Computed values

* Pca2₁ HfO<sub>2</sub> with 18.8% Lu on cation sites, compensated by vacancies on 4.69% of O sites, 0 GPa, Hf<sub>26</sub>Lu<sub>6</sub>O<sub>61</sub> quasirandom supercell, single configuration: r2SCAN (remark: the polar phase is strongly distorted; a more distorted form of the stress-free polar phase is lower) mean static k value at fixed strain 23.6, clamped static relative permittivity along a (long axis) 20.2, static relative permittivity ε<sub>r</sub> along the b axis at constant strain 24.0, ε<sub>c</sub> at fixed strain (static, polar axis) 26.5
* amorphous form of In<sub>2</sub>O<sub>3</sub>, O atom (bonded to 4 In; 2.78 Å from the defect) at interstitial H (charge -1; as H on metal; nearest metals In at 1.9 Å, In at 1.9 Å, In at 2.6 Å, In at 2.6 Å and In at 3.8 Å): r2SCAN (remark: such values missed their lab check; a learned potential made the glass; usually not the lowest form at this charge) ¹⁷O QCC (C_Q) -2.57 MHz, asymmetry parameter η of the electric field gradient tensor 0.67
* indium zinc oxide (amorphous, 1 In per 3 Zn), In atom (bonded to 5 O at 2.03 to 2.35 Å), defect-free quenched configuration #4: LAK on r²SCAN geometries (remark: such values missed their lab check, which had only other elements; a learned potential made the glass) indium-115 quadrupolar coupling C_Q 283 MHz
* elementary step SiI<sub>3</sub>N(CH<sub>3</sub>)<sub>2</sub>* → SiI<sub>2</sub>N(CH<sub>3</sub>)<sub>2</sub>* + I* over the silicon-terminated (021) facet of C49-phase TiSi<sub>2</sub> (axis convention a < c < b): optB88-vdW//rev-vdW-DF2 (remark: the same calculation in rev-vdW-DF2 missed its lab check) transition-state energy relative to the adsorbed reactant 0.28 eV, transition-state energy relative to the gas-phase reactant -0.69 eV
* In<sub>2</sub>O<sub>3</sub> (cubic, Ia-3) with a substitutional Ga content of 9.5×10²⁰/cm³ (3.12% of In lattice sites), uncharged dopants in a regular array, each next to 6 oxygen atoms, r2SCAN lattice as before doping, point symmetry -3 at the dopant, SOC ignored: r2SCAN (remark: not checked against measurements; another form is close in energy, and other methods may prefer it) VBM shift upon doping, with host-core alignment 0.014 eV, unfolded weight at the valence band edge E<sub>v</sub> 98 %, fraction of the valence band edge state on gallium 0.2 %, ΔE<sub>CBM</sub> (doped minus undoped, host cores aligned) -0.013 eV, spectral weight P<sub>Km</sub>(k) of the conduction band edge state 100 %, Ga-projected weight of the conduction-band edge 1.6 %
* the Σ19 (331)[1-10] symmetric tilt grain boundary in CsCl-type RuAl: LAK + Landauer transport (remark: the same calculation in r2SCAN missed its lab check on pure metals' clean boundaries) specific resistance 1.11 fΩ m², R̄ 60.3 %, ballistic Landauer conductance per unit area 0.5428 ×10¹⁵ S/m²
* Cl in place of one Al atom 5.4 Å below the Al-terminated Al3Ti(110) surface: rev-vdW-DF2 Cl z-coordinate relative to the top atoms of the clean slab (positive towards vacuum) -5.30 Å, off-centre displacement of the chlorine atom 0.06 Å, nearest-neighbor Cl–Ti distance 2.77 Å, nearest-neighbor Cl–Al distance 2.78 Å, net Bader charge of Cl -0.95 e, maximum host-atom displacement 0.19 Å
* amorphous Ga-Zn oxide (Ga:Zn = 1:5), O atom (bonded to 1 Ga and 2 Zn; 2.99 Å from the defect) at an O vacancy holding two H (charge 0; as two H on metals; the missing O was bonded to 4 Zn; nearest metals Zn at 1.7 Å, Zn at 1.8 Å, Zn at 2.8 Å, Zn at 2.9 Å and Zn at 3.7 Å): HSE06 on r²SCAN geometries (remark: such values missed their lab check; a learned potential made the glass) ¹⁷O QCC (C_Q) 5.14 MHz